crystal  functional  remark  ion-clamped inverse interfacial capacitance Ci⁻¹ [m²/F]  EOT increase with ions held fixed [angstrom]
monoclinic alumina(100)/tetragonal ruthenium dioxide (101) interface  r2SCAN+rVV10  an idealized interface; this method failed its lab check  2.1  0.7
cubic hafnium oxide (111) (distorted by relaxation)/hexagonal ruthenium(0001) interface  r2SCAN+rVV10  an idealized interface; this method failed its lab check  -1.2  -0.4
monoclinic HZO(10-2)/hexagonal tungsten mononitride (0001) interface  r2SCAN+rVV10  an idealized interface; this method failed its lab check  0.4  0.1
Fm-3m CaF2(111) on I4/mmm WSi2(110)  r2SCAN+rVV10  an idealized interface; this method failed its lab check  2.5  0.9